Simulation summary

otherwise Cl-terminated Ge(001)-(2×1), reaction C2H2(g) → C2H2* (addition to dangling bonds; one C atom bonds to each site) at the two atoms of one dimer (bare Ge and bare Ge), lateral cell area of 2.56 nm²; HSE06-D3(BJ)//r2SCAN+rVV10 with a ωB97M-V cluster correction (remark: r2SCAN+rVV10 missed its lab check on barriers); energy barrier measured from the adsorbed state 0.55 eV; ETS − E(separated reactants) -0.33 eV; reverse barrier height Eb,rev 1.80 eV
H-covered Si(110), reaction H* + H* → H2(g) (recombinative desorption) at two top atoms that face each other across a trough (Si-H and Si-H), 1.25 nm² cell; HSE06-D3(BJ)//r2SCAN+rVV10 (remark: r2SCAN+rVV10 missed its lab check on barriers); Ea 2.35 eV; reverse barrier from the adsorbed products 0.08 eV
α-cristobalite SiO2(101) surface with 4.9 single silanol groups/nm², reaction O-SiH2(NEt2)* + H2 → O-SiH3* + HNEt2 (co-reactant's ligand exchange; following O-H* + SiH2(NEt2)2 → O-SiH2(NEt2)* + HNEt2; the grafted Si is bonded to one O of the surface), lateral cell size 1.63 nm²; RPBE//r2SCAN+rVV10 (remark: r2SCAN+rVV10 missed its lab check on barriers; a lower path may exist); reaction barrier with respect to the adsorbed initial state 1.86 eV; barrier height measured from the separated reactants 1.96 eV; reverse barrier from the adsorbed products 1.41 eV; overall activation energy (maximum energy increase from any state to any later state, including desorption) 1.96 eV
β-Si3N4(0001) with 6.0 OH and 6.0 NH per nm², etch step (*N)2(*NH)SiF + HF(g) + NH3(g) → (*N)2SiF2···*NH2 + NH3(g) (HF adding across the Si-N back bond (to *NH), with NH3 as the proton's relay), 1.50 nm² cell; ωB97M-V//r2SCAN+rVV10 (remark: r2SCAN+rVV10 missed its lab check on barriers; a lower path may exist; the surface is metastable, as it has a lower form); energy barrier from the adsorbed state 1.72 eV; ETS − E_separated reactants 0.40 eV; reverse barrier from the adsorbed products 0.84 eV; overall energy barrier, desorption included (largest energy rise from any state to any later state) 1.72 eV
fluorine-passivated Si0.5Ge0.5(100)-2×1 surface with a single F bonded to every dimer atom, etch step (*GeF)(*Si)2SiF + HF(g) → (*Si)2SiF2 + *GeHF (HF breaking the Si-Ge dimer bond), initial coordination shell of Si: F at 1.60 Å, two Si at 2.35 and 2.36 Å, Ge at 2.47 Å, rupture of the 2.47 Å bond, supercell area 1.22 nm²; RPBE//r2SCAN+rVV10 (remark: r2SCAN+rVV10 missed its lab check on barriers; one random arrangement of the alloy); activation energy Ea with respect to the adsorbed reactant state 1.34 eV
H-covered 2×2 GaN(0001) with adsorbed N adatoms, reaction NH2(g) + H* → NH3(g) (abstraction by a radical) at a surface N adatom, lateral cell area of 1.05 nm²; rev-vdW-DF2//r2SCAN+rVV10 (remark: r2SCAN+rVV10 missed its lab check on barriers; the products lie above the transition state; the saddle covers only part of the step; the saddle may be that of another motion); kinetic barrier, largest minimum-to-TS energy rise 0.31 eV; ETS − E(separated reactants) -0.83 eV
otherwise clean InAs(001) with the β2(2×4) reconstruction, reaction C2H5* → H* + C2H4(g) (β-hydride elimination; the group's β H atom goes to a surface As atom that is bonded to its site) at a threefold atom at the trench's edge and the dimer atom that it bears (In-C2H5 and bare As), lateral cell area of 2.96 nm²; rev-vdW-DF2//r2SCAN+rVV10 (remark: not checked against measurements); activation barrier from the start of the path 1.34 eV; reverse barrier from the adsorbed products 0.55 eV
clean (110)-oriented GaAs surface, reaction Si2H6(g) → SiH3* + SiH3* (dissociative adsorption; SiH3 goes to the Ga atom and SiH3 to the As atom) at two top atoms that face each other across a trough (bare Ga and bare As), lateral cell area of 1.35 nm²; HSE06-D3(BJ)//r2SCAN+rVV10 (remark: r2SCAN+rVV10 missed its lab check on barriers); energy barrier measured from the adsorbed state 1.54 eV; ETS − E(separated reactants) 0.71 eV; reverse barrier height Eb,rev 1.35 eV; maximum uphill energy along the reaction pathway, from any state to any later one 1.54 eV
amorphous SiO2 network averaging 1/6 OH group per Si atom (model stoichiometry Si36O75H6), reaction Si-O + CH3OH → Si-OCH3 + H-O of one molecule with one Si-O bond, representative scissile bond of 1.64 Å, attacked Si center 4-fold coordinated by O, departing O 2-fold by Si with a bond angle of 132°; r2SCAN on r2SCAN+rVV10 geometries (remark: barely checked against measurements; the glass is a bond-switching model; probably about 0.2 eV too low, to judge by coupled cluster on molecules; leaves out any barrier to the bond's final parting); ΔE‡ relative to the molecule's lowest minimum beside the bond 2.06 eV
surface-fluorinated α-Al2O3(0001), 10.2 F nm⁻², ligand transfer F* + Zn(C2H5)2 → C2H5* + ZnF(C2H5), which hands C2H5 to a top Al atom (originally bonded to 2 O and 2 F), A = 1.37 nm² per surface cell; RPBE//r2SCAN+rVV10 (remark: r2SCAN+rVV10 missed its lab check on barriers; the starting site has a lower form); energy barrier from the adsorbed state -0.05 eV; ETS − E_separated reactants 0.45 eV; reverse barrier from the adsorbed products 0.09 eV
hydroxylated monoclinic HfO2(001) surface bearing 7.6 bridging OH per nm², reaction O-H* + (O)2SiCl2* → (O)3SiCl* + HCl (later ligand exchange; following O-H* + SiCl4 → O-SiCl3* + HCl and then O-H* + O-SiCl3* → (O)2SiCl2* + HCl; the grafted Si is bonded to three O of the surface), lateral cell size 1.06 nm²; HSE06-D3(BJ)//r2SCAN+rVV10 (remark: r2SCAN+rVV10 missed its lab check on barriers; the products lie above the transition state; the saddle covers only part of the step; the saddle may be that of another motion); Ea 1.39 eV; overall activation energy (maximum energy increase from any state to any later state, including desorption) 2.27 eV